| formula | space group | system | method | remark | result |
|---|---|---|---|---|---|
| LiInSSe | I2_12_12_1, orthorhombic | -1.5% strain applied along the [100] axis | DFT-PBEsol | - | mean atomic volume 23.9 Å³ per atom |
| Bi2GeSb2Te7 | P-3m1, trigonal | - | rVV10 | - | mean atomic volume 34.0 Å³ per atom |
| InGa2SbAs2 | Cm | - | DFT-PBEsol | - | mean atomic volume 26.4 Å³ per atom |
| CdZn3Te2Se2 | Amm2, orthorhombic | - | DFT-PBEsol | doubtful | static dielectric constant κ 11.7 |
| AlZn3 | R-3m, rhombohedral | biaxially strained by -3% in the (0001) plane | DFT-PBEsol | - | mean atomic volume 14.7 Å³ per atom |
| YCu2Al3 | P6/mmm, hexagonal | - | r2SCAN-L | - | mean density of states in a window of roughly ±0.2 eV centred on E_F 0.246 states/eV per atom |
| Mo2RuAl3 | P63/mmc | - | hybrid DFT (HSE06) | doubtful: it includes the strain energy of another functional's geometry | formation energy from the elements -0.35 eV/atom |
| NbTi2InB | P4/mmm, tetragonal | - | hybrid DFT (HSE06) | - | mean density of states in a window of roughly ±0.2 eV centred on E_F 0.528 states/eV per atom; Voigt–Reuss–Hill shear modulus 91.26 GPa; E_VRH 228.5 GPa; single-crystal elastic constant C11 309.3 GPa; single-crystal elastic constant C12 61.06 GPa; single-crystal elastic constant C13 77.12 GPa |
| RuIr3Ga4 | Im-3m | - | PET-OMAD-S (machine-learned potential) | - | transverse acoustic velocity v_T in polycrystalline form 2.477 km s⁻¹; Debye temperature from elastic constants 345.9 K |
| NiCu3 | I4/mmm, tetragonal | - | r2SCAN+rVV10 | - | mean atomic volume 11.0 Å³ per atom |
| MgCrTeO6 | P312, trigonal | - | HSEsol | - | total magnetic moment per atom 0.22 Bohr magnetons per atom |
| YSc2Cu3O6 | C2/m, monoclinic | - | DFT (r2SCAN) | doubtful | harmonic mean of the directional hole effective masses 3.798 m0 |